Simulation summary

crystal, symmetry, case, theory, remark, result, measured
chalcopyrite CuAlS2, I-42d, "Ge substituting for Al, 1 in 8", HSE, -, computed gap between filled and empty levels 0.000 eV, -
tetragonal intermetallic Mn4Ni5PdCu2, I4mm, -, r²SCAN, -, computed band gap 0.00 eV, -
Zr2Pd9Al, P4/mmm, "Sc substituting for Zr, 1 in 4", HSE03, -, density of states within about 0.4 eV of the Fermi level 0.264 states/eV per atom, -
LaCu2Zn4, I4/mmm, "(101) surface, 4.0 Å film", GGA-PBEsol, -, work function 4.35 eV, -
trigonal intermetallic Hf3Pt2NiAl3, P31m, "neutral Ni antisite on the Pt site, 27-atom host supercell", HSE, -, density of states within about 0.4 eV of the Fermi level 0.239 states/eV per atom, -
tetragonal AuSnSb2 (gold tin antimonide), I-42d, "neutral Sb vacancy, relative to the pure elements, supercell of 32 atoms", GGA-PBEsol, -, defect formation energy 1.43 eV, -
Nb3Co2RuSi3, Amm2, -, optB88-vdW, doubtful: it includes the strain energy of another functional's geometry, energy of formation -0.55 eV/atom, -
tetragonal Na5CuO2S, P4/mmm, -, HSE, -, computed widest gap near the Fermi level 3.157 eV; computed gap between filled and empty levels 3.157 eV, -
orthorhombic copper(II) tantalate (CuTa2O6), Immm, "Ag replacing Cu (site 2 of 2), site fraction 1/4", HSE, -, computed gap between filled and empty levels 1.683 eV; net spin moment of the cell 2 μB; largest spin moment on one atom 0.757 μB, -
tetragonal intermetallic MgLa14Bi, P4/mmm, "neutral Mg antisite on the La site (site 5 of 5), 32-atom host supercell", GGA-PBEsol, -, density of states within about 0.4 eV of the Fermi level 1.348 states/eV per atom, -
orthorhombic RhAsS, Pmn2_1, "(100) surface plane, 9.1 Å thin film", HSE, -, computed band gap 0.00 eV, bulk RhAsS (phase not stated): band gap 1.2 eV
monoclinic FrRbK2Br2Cl2, P2/m, -, M06-SX, -, volume 38.8 Å³/atom, -
tetragonal intermetallic RuCu3Zn4, P4/mmm, "neutral Zn vacancy, 32-atom host supercell", r²SCAN, -, density of states within about 0.4 eV of the Fermi level 0.349 states/eV per atom, -
monoclinic Li2AgVS3Se, Cm, -, HSE, -, computed band gap 2.30 eV, -
FeIr2Rh, I4/mmm, -, r²SCAN, -, density of states within about 0.2 eV of the Fermi level 0.741 states/eV per atom; mean Fermi velocity 4.392 10⁵ m/s; spin polarisation near the Fermi level -11.60 %; largest spin moment on one atom 3.219 μB, -
triclinic Te2O3F2, P-1, "isolated sheet, 1 ML", HISS+SOC, -, computed band gap 5.47 eV, -